Computed values

We ran LDA on the tetragonal (P42/nmc) phase of HfO2 doped with Y on 6.25% of cation sites, with 1.56% of the O sites vacant for charge compensation (clamped to the polar phase's (111) plane at -1% biaxial strain, in its own lowest orientation, one quasi-random Hf30Y2O63 cell) (remark: the same calculation in r2SCAN+rVV10 missed its lab check; the tetragonal cell is distorted, and is tetragonal only on average) and found that its energy above the polar Pca2_1 film is 22.5 meV per formula unit.
When interstitial B in the subsurface of Si-terminated TaSi2(10-12) (1.0 B atoms/nm², most stable site up to 2.15 Å deep) is calculated with rev-vdW-DF2, the shortest d(B–Ta) is 2.49 Å.
We ran DD-PBE0 on HSE06 geometries on the P_Si–Ti_Hf center in hafnon (HfSiO4) (charge -3, spin 1, about C1 symmetry, nucleus: Ti with 7 O at 2.10 to 2.44 Å, part of the defect and with the most spin) (remark: not checked against measurements) and found that its quadrupole coupling constant eQV_zz/h for titanium-47 is 46.8 MHz.
When a surface Ga atom (bonded to 3 O, and to N of the adsorbate; 1.1 Å below the adsorbate-free surface's top heavy atom) beside the adsorbed product of the step O-Hf(NEtMe)3* + H2O → O-Hf(NEtMe)2(OH)* + HNEtMe (earlier: Hf(NEtMe)4 binds at O-H and loses NEtMe as HNEtMe) on amorphous InGaZnO4 surface at a coverage of 6.9 OH per nm² (coverage 0.86 per nm²) is calculated with PBEsol ΔSCF on r²SCAN+rVV10 geometries (remark: its lab check passed, but had no case like this; one small patch, and a learned potential made the glass; the surface is metastable, as it has a lower form; its calibration, in a metal, may not carry over; the product may have lower forms), the Ga 2p3/2 binding energy (referenced to the vacuum level of the adsorbate-free surface, calibrated to one measured line) is 1121.71 eV.
We ran HSE06 on Mo on In's site next to Si on In's site in bixbyite In2O3 in Ia-3 (charge +2, spin 1, on the In site with 6 O at a mean 2.19 Å and the In site with 6 O at a mean 2.19 Å, about C1 symmetry, nucleus: In with 6 O at 2.13 to 2.29 Å, 3.34 Å from the atom with the most spin) (remark: the isotropic part lacks core polarization) and found that its isotropic hyperfine coupling constant a_iso for ¹¹⁵In is 115 MHz and its b(¹¹⁵In) (A∥ = a + 2b) is 2.30 MHz.
We ran r²SCAN+rVV10 on one adsorbed chromium atom on a dimerized Si(100)-(2×1) surface whose dimer atoms each carry a single hydrogen atom (remark: the adatom is metastable, as it's lower once it enters or rearranges the surface; it lies within the top layers, so is no ordinary adatom; may depend on the cell and k-mesh) and found that its shortest interatomic distance to Si at the equilibrium adsorption site (lowest in energy) is 2.55 Å, its adatom height at the lowest-energy site, relative to the outermost atom of the clean surface is -2.34 Å, its net Bader charge at the lowest-energy adsorption site is 0.75 e and its magnitude of the Hirshfeld atomic spin population N↑ − N↓ of the adatom at the minimum-energy site is 4.03 μB.
We ran optB86b-vdW on r²SCAN geometries on Re_i migration in hexagonal TaB2 (tantalum boride) in P6/mmm, No. 191 (remark: not checked against measurements) and found that its migration energy in the (001) plane is 3.18 eV, its upper-bound activation energy for migration in three dimensions is 4.20 eV, its solution energy at the highest saddle point, relative to bulk Re is 11.39 eV, its relative energy of the true interstitial configuration, referenced to the most stable configuration with the atom on a host site is 2.33 eV and its Em for the direct interstitial mechanism, solute never residing on a host site is 1.44 eV.
We ran HSE06 on r²SCAN geometries on an H atom (neighbours Ga at 1.58 Å (which has 3 O), Ga at 2.10 Å (4 O); nearest O at 2.48 and 2.59 Å) at an O vacancy holding one H (charge +1; as H on metal; the missing O was bonded to 2 Ga and 1 Zn; nearest metals Ga at 1.7 Å, Zn at 2.2 Å, Ga at 2.2 Å, Zn at 2.8 Å and Ga at 3.2 Å) in a-In–Ga–Zn–O with cation ratio In:Ga:Zn = 2:3:1 (remark: such values missed their lab check, which had only other elements; a learned potential made the glass; includes a lasting rearrangement of the glass) and found that its ²H quadrupole coupling C_Q (eQV_zz/h) is 0.083 MHz and its quadrupolar asymmetry parameter ηQ is 0.11.
When Mo_Ti in rhombohedral ordered PbZr0.5Ti0.5O3 in R3m, No. 160 (with the pure elements as reservoirs) is calculated with HSE06 (remark: a hybrid suits this metal reservoir poorly; not checked against measurements), the E_f(q = +2, EF = E_VBM) is -0.34 eV.
When the aqueous-phase reaction of H2O with SiF3-SiH2F (Si cluster model) that breaks the Si-Si bond (3 further explicit waters, in pure water, associative path) is calculated with DLPNO-CCSD(T)/CBS//B3LYP-D4 plus ωB97M-V/SMD solvation (remark: this method missed its lab check; the change with temperature is unreliable), the log10 of the per-bond transition state theory rate in s⁻¹ at 80 °C in pure H2O is -2.8 and the log10 of the per-bond transition state theory rate in s⁻¹ at 160 °C in pure H2O is -1.4.
When the Cd_Ga–Mg_Ga center in hexagonal GaN (charge -1, spin 1/2, about Cs symmetry, nucleus: N with 3 Ga at 1.90 to 1.93 Å and 1 Cd at 2.15 Å, 3.49 Å from the atom with the most spin, mean of 2 alike) is calculated with r²SCAN on HSE06 geometries (remark: in a test radical the isotropic part was over 25% off the all-electron value), the a_iso(¹⁴N) is 4.12 MHz and the ¹⁴N anisotropic hyperfine constant b (A∥ = a + 2b) is 3.59 MHz.
We ran HSE06 on the Al_Si–Si_N center in β-Si3N4 in P6_3/m, No. 176 (charge +1, spin 1/2, on the N site with 3 Si at a mean 1.73 Å, about C1 symmetry, nucleus: N with 3 Si at 1.72 to 1.73 Å, 3.09 Å from the atom with the most spin) (remark: this charge is never the stable one) and found that its a_iso(¹⁴N) is 10.7 MHz, its ¹⁴N anisotropic hyperfine constant b (A∥ = a + 2b) is 2.17 MHz, its ¹⁴N quadrupole coupling constant e²qQ/h is -2.07 MHz, its electric field gradient asymmetry parameter is 0.17, its integrated spin magnetization in the atom's Voronoi volume is 0.043 electrons and its integrated s spin density inside the atomic PAW sphere is 0.004 electrons.
When an O atom (bonded to 3 Ga; 2.49 Å from the defect) at an O vacancy with one H 2.4 Å away (charge -1; as H on metal; the missing O was bonded to 1 Ga and 2 Zn; the metals nearest to the vacant site are Ga at 1.4 Å, Zn at 1.6 Å, Zn at 1.7 Å, Ga at 3.3 Å and Ga at 3.4 Å) in amorphous oxide of Ga and Zn in the atomic ratio 1:1 is calculated with HSE06 on r²SCAN geometries (remark: such values missed their lab check; a learned potential made the glass; metals trap two of the electrons), the ¹⁷O quadrupolar coupling constant C_Q is 5.67 MHz.
When V_Al near the interface of coherently strained Al0.25Ga0.75N on GaN(0001) (1.6 Å into the Al0.25Ga0.75N from interface 1, the Ga face, (0001), of GaN against Al0.25Ga0.75N, at a site bonded to 4 N) is calculated with HSE06 (remark: one site in one model), the net spin moment of the cell at charge -2 is 1 μB, the minimum N–N distance across the vacancy (q = -2) is 3.48 Å and the Hirshfeld spin population of the most spin-polarized atom, N, charge state -2 is 0.75 μB.
When an O atom (bonded to 1 Ga and 2 Zn; 3.71 Å from the defect) at an O vacancy (charge +2; the missing O was bonded to 3 In and 1 Ga; nearest metals In at 2.2 Å, In at 2.3 Å, Ga at 2.4 Å, In at 2.5 Å and In at 3.3 Å) in a-In–Ga–Zn–O with cation ratio In:Ga:Zn = 2:1:1 is calculated with HSE06 on r²SCAN geometries (remark: such values missed their lab check; a learned potential made the glass), the ¹⁷O quadrupolar coupling constant C_Q is 5.64 MHz.
When the reaction Sn(OCH3)2* + F* + CH3OH(g) → Sn(OCH3)3* + HF(g) at a top Sn atom (originally bonded to 6 F) on SnF4(001) (1.65 nm² cell) is calculated with RPBE//r²SCAN+rVV10 (remark: not checked against measurements), the energy of reaction for ligand uptake is 0.49 eV.
We ran transition-state theory on PBE0-D3(BJ) on the gas-phase reaction AlMeCl2 + H2O → AlCl2(OH) + CH4 (remark: not checked against measurements; the reactants first form a complex; the barrier from the reactants' complex may be much higher) and found that its log10 of the pseudo-first-order rate constant in s⁻¹ at 100 Pa of co-reactant and 200 °C is 3.8, its log10 of the pseudo-first-order rate constant in s⁻¹ at 100 Pa of co-reactant and 300 °C is 3.6 and its log10 of the pseudo-first-order rate constant in s⁻¹ at 100 Pa of co-reactant and 400 °C is 3.4.
We ran r²SCAN on Ti_W in tungstenite (WS2) in P6_3/mmc, No. 194 (net spin 1 μB at charge -1 and 0 μB at charge -2) (remark: an unsure charge correction) and found that its ΔQ in the one-dimensional configuration coordinate diagram (-1/-2) is 0.49 amu^½ Å and its largest shift in atomic position between the relaxed -1 and -2 charge states is 0.02 Å.
We ran TASK on r²SCAN geometries on Sc-doped GaN (P63mc, 6.25% of Ga sites substituted, 2.7×10²¹ cm⁻³) (periodic array of neutral dopants, at the undoped r2SCAN lattice, no spin-orbit coupling) (remark: not checked against measurements) and found that its rms electron–impurity matrix element times supercell volume at momentum transfer 0.61 Å⁻¹, 1.21 eV from the band edge is 12 eV Å³.
When the La_Zr–V_O center in zircon-type ZrSiO4 (charge +2, spin 1/2, about C1 symmetry, nucleus: O with 1 Si at 1.65 Å and 2 Zr at 2.12 to 2.88 Å, with the most spin) is calculated with DD-PBE0 on HSE06 geometries (remark: the defect's images may have set the spin's place), the a_iso(¹⁷O) is -55.3 MHz, the A_dip(¹⁷O) (A∥ = A_iso + 2A_dip) is -95.3 MHz, the ¹⁷O quadrupole coupling constant is -9.89 MHz and the integrated spin magnetization in the atom's Voronoi volume is 0.587 electrons.
When the reaction O-H* + SnMe(NMe2)3 → O-SnMe(NMe2)2* + HNMe2 (first ligand exchange) on α-Al2O3(0001) hydroxylated to 15.3 bridging OH/nm² (1.37 nm² cell) is calculated with r²SCAN+rVV10, the saddle-point distance R(H···N) of the bond formed in the reaction is 1.22 Å, the saddle-point distance R(Sn···O) of the bond formed in the reaction is 2.25 Å, the TS bond length of the scissile O-H bond is 1.27 Å, the TS bond length of the scissile Sn-N bond is 2.20 Å and the TS imaginary frequency (lower bound) is 292 cm^-1.
When one Br atom captured by the Ni monovacancy in orthorhombic NiSi (nickel silicide) in Pnma, No. 62 (Br next to 5 Ni and 3 Si, one Si atom moved from its own site to a site of Ni) is calculated with r²SCAN, the q_Bader(Br) is -0.41 e and the V_Bader(Br) is 17.4 Å3.
When the reactant complex of the gas-phase ligand exchange Ru(acac)3 + BH3 → RuH(acac)2 + BH2OC(CH3)(CHC(CH3)(O)) (doublet; acac: acetylacetonate) is calculated with ωB97M-V//ωB97X-D3(BJ) (remark: not checked against measurements), the enthalpy minus the summed enthalpies of the isolated reactants, all at 298 K is -73.0 kJ mol⁻¹.
We ran PBEsol on r²SCAN geometries on Mn on Pt's site in PtAl2 in Fm-3m (remark: not checked against measurements) and found that its Mn impurity formation energy, referenced to bulk Mn and bulk Pt is 3.37 eV.